DFT results

r2SCAN gives Mo2Ti4C3Sb3 (C2/c) an electrons per atom (filled shells, Ti 3d) of 2.9, a band centre from the Fermi level (filled shells, Ti 3d) of -2.70 eV, an electrons per atom (filled shells, Mo 4d) of 5.2, a band centre from the Fermi level (filled shells, Mo 4d) of -3.37 eV, an electrons per atom (filled shells, C 2p) of 3.3 and a band centre from the Fermi level (filled shells, C 2p) of -4.21 eV. r2SCAN gives Ba2ZnB2O6 (C2/m) an electrons per atom (filled shells, Ba 5p) of 5.9, a band centre from the valence band top (filled shells, Ba 5p) of -10.51 eV, an electrons per atom (filled shells, Zn 3d) of 10, a band centre from the valence band top (filled shells, Zn 3d) of -4.36 eV, an electrons per atom (filled shells, B 2p) of 1.1 and a band centre from the valence band top (filled shells, B 2p) of -4.11 eV. r2SCAN predicts that Al3Pt4Y2Si (P-4m2) has an electrons per atom (filled shells, Y 4d) of 2.0, a band centre from the Fermi level (filled shells, Y 4d) of -2.70 eV, an electrons per atom (filled shells, Pt 5d) of 9.0, a band centre from the Fermi level (filled shells, Pt 5d) of -4.22 eV, an electrons per atom (filled shells, Al 3p) of 2.2 and a band centre from the Fermi level (filled shells, Al 3p) of -3.65 eV. r2SCAN predicts that PdHgK2F6 (P21/c) has an electrons per atom (filled shells, K 3p) of 6.0, a band centre from the valence band top (filled shells, K 3p) of -11.46 eV, an electrons per atom (filled shells, Hg 5d) of 9.8, a band centre from the valence band top (filled shells, Hg 5d) of -5.06 eV, an electrons per atom (filled shells, Pd 4d) of 8.4 and a band centre from the valence band top (filled shells, Pd 4d) of -1.04 eV. r2SCAN gives La2Ag3InGa4 (P-4m2) an electrons per atom (filled shells, La 5d) of 2.1, a band centre from the Fermi level (filled shells, La 5d) of -2.09 eV, an electrons per atom (filled shells, La 4f) of 0.1, a band centre from the Fermi level (filled shells, La 4f) of -1.52 eV, an electrons per atom (filled shells, Ag 4d) of 9.7 and a band centre from the Fermi level (filled shells, Ag 4d) of -5.35 eV. r2SCAN predicts that WTmO4Cl (P-1) has an electrons per atom (filled shells, Cl 3p) of 5.5 and a band centre from the valence band top (filled shells, Cl 3p) of -1.04 eV. r²SCAN+rVV10 gives CmH2Br (R-3m) an electrons per atom (filled shells, Cm 6d) of 2.0, an electrons per atom (filled shells, Cm 5f) of 7.1, a band centre from the valence band top (filled shells, Cm 5f) of -2.74 eV, an electrons per atom (filled shells, H 1s) of 1.1, a band centre from the valence band top (filled shells, H 1s) of -3.47 eV and an electrons per atom (filled shells, Br 4p) of 5.2. r²SCAN+rVV10 gives C12H14Cl2N2Pd (P-1) an electrons per atom (filled shells, C 2p) of 2.8, a band centre from the valence band top (filled shells, C 2p) of -5.03 eV, an electrons per atom (filled shells, Cl 3p) of 5.6 and a band centre from the valence band top (filled shells, Cl 3p) of -1.70 eV. r2SCAN gives Al6Ga12V (R-3) an electrons per atom (filled shells, V 3d) of 4.3, a band centre from the Fermi level (filled shells, V 3d) of -1.67 eV, an electrons per atom (filled shells, Ga 4s) of 1.1, a band centre from the Fermi level (filled shells, Ga 4s) of -6.03 eV, an electrons per atom (filled shells, Ga 4p) of 2.0 and a band centre from the Fermi level (filled shells, Ga 4p) of -3.91 eV. r2SCAN predicts that Ti8Si (I4/mmm) has an electrons per atom (filled shells, Ti 3d) of 3.0, a band centre from the Fermi level (filled shells, Ti 3d) of -1.27 eV, an electrons per atom (filled shells, Si 3p) of 3.3 and a band centre from the Fermi level (filled shells, Si 3p) of -3.31 eV. r2SCAN gives Zr4As3P (R-3m) an electrons per atom (filled shells, Zr 4d) of 3.1, a band centre from the Fermi level (filled shells, Zr 4d) of -3.34 eV, an electrons per atom (filled shells, As 4s) of 1.5, a band centre from the Fermi level (filled shells, As 4s) of -11.89 eV, an electrons per atom (filled shells, As 4p) of 3.8 and a band centre from the Fermi level (filled shells, As 4p) of -3.93 eV. r²SCAN+U+rVV10 predicts that Cs2RbCrCl6 (Fm-3m) has an electrons per atom (filled shells, Cl 3p) of 5.6 and a band centre from the valence band top (filled shells, Cl 3p) of -1.25 eV. r²SCAN+rVV10 predicts that MnBi2Te4 (R-3m) has an electrons per atom (filled shells, Bi 6s) of 2.0, a band centre from the valence band top (filled shells, Bi 6s) of -10.98 eV, an electrons per atom (filled shells, Bi 6p) of 2.6, an electrons per atom (filled shells, Mn 3d) of 5.4, a band centre from the valence band top (filled shells, Mn 3d) of -3.48 eV and an electrons per atom (filled shells, Te 5s) of 1.9. r2SCAN gives Hf2TaRh (P4/mmm) an electrons per atom (filled shells, Hf 5d) of 3.0, a band centre from the Fermi level (filled shells, Hf 5d) of -2.21 eV, an electrons per atom (filled shells, Ta 5d) of 4.0, a band centre from the Fermi level (filled shells, Ta 5d) of -1.62 eV, an electrons per atom (filled shells, Rh 4d) of 8.3 and a band centre from the Fermi level (filled shells, Rh 4d) of -3.13 eV. r2SCAN predicts that TaFeNiAl (F-43m) has an electrons per atom (filled shells, Al 3p) of 2.6 and a band centre from the Fermi level (filled shells, Al 3p) of -3.66 eV. r2SCAN predicts that KV3O12Se2 (P63) has an electrons per atom (filled shells, K 3p) of 6.0, a band centre from the valence band top (filled shells, K 3p) of -11.51 eV, an electrons per atom (filled shells, V 3d) of 2.9, a band centre from the valence band top (filled shells, V 3d) of -3.17 eV, an electrons per atom (filled shells, Se 4p) of 2.0 and a band centre from the valence band top (filled shells, Se 4p) of -4.70 eV. r2SCAN predicts that HgScC2O6 (P-1) has an electrons per atom (filled shells, Hg 5d) of 9.9, a band centre from the valence band top (filled shells, Hg 5d) of -5.02 eV, an electrons per atom (filled shells, Sc 3d) of 1.2, a band centre from the valence band top (filled shells, Sc 3d) of -4.27 eV, an electrons per atom (filled shells, C 2p) of 1.4 and a band centre from the valence band top (filled shells, C 2p) of -6.44 eV. r²SCAN+rVV10 gives HgCsBr3 (Pm-3m) an electrons per atom (filled shells, Cs 5p) of 6.0, a band centre from the Fermi level (filled shells, Cs 5p) of -7.15 eV, an electrons per atom (filled shells, Hg 5d) of 10, a band centre from the Fermi level (filled shells, Hg 5d) of -6.14 eV, an electrons per atom (filled shells, Br 4p) of 5.6 and a band centre from the Fermi level (filled shells, Br 4p) of -1.73 eV. r2SCAN predicts that W2Zn2SrBa3O12 (R3m) has an electrons per atom (filled shells, O 2p) of 5.1 and a band centre from the valence band top (filled shells, O 2p) of -2.08 eV. r2SCAN gives skutterudite FeSb3 an electrons per atom (filled shells, Fe 3d) of 6.9, a band centre from the Fermi level (filled shells, Fe 3d) of -1.88 eV, an electrons per atom (filled shells, Sb 5s) of 1.7, a band centre from the Fermi level (filled shells, Sb 5s) of -9.21 eV, an electrons per atom (filled shells, Sb 5p) of 3.3 and a band centre from the Fermi level (filled shells, Sb 5p) of -2.94 eV. r2SCAN predicts that AlLiSeS (Cc) has an electrons per atom (filled shells, Al 3p) of 1.6, an electrons per atom (filled shells, Se 4p) of 4.9, a band centre from the valence band top (filled shells, Se 4p) of -1.41 eV, an electrons per atom (filled shells, S 3p) of 4.9 and a band centre from the valence band top (filled shells, S 3p) of -1.98 eV. r2SCAN predicts that Fe3Ni (P4/mmm) has an electrons per atom (filled shells, Fe 3d) of 6.7, a band centre from the Fermi level (filled shells, Fe 3d) of -2.91 eV, an electrons per atom (filled shells, Ni 3d) of 8.8 and a band centre from the Fermi level (filled shells, Ni 3d) of -2.91 eV. r2SCAN predicts that TaFeRuIr (Pmmm) has an electrons per atom (filled shells, Ir 5d) of 8.0 and a band centre from the Fermi level (filled shells, Ir 5d) of -3.50 eV. r2SCAN predicts that Sn3Pt3CeLa2 (Amm2) has an electrons per atom (filled shells, La 5d) of 2.2, a band centre from the Fermi level (filled shells, La 5d) of -2.97 eV, an electrons per atom (filled shells, La 4f) of 0.2, a band centre from the Fermi level (filled shells, La 4f) of -2.35 eV, an electrons per atom (filled shells, Ce 5d) of 2.2 and a band centre from the Fermi level (filled shells, Ce 5d) of -2.99 eV.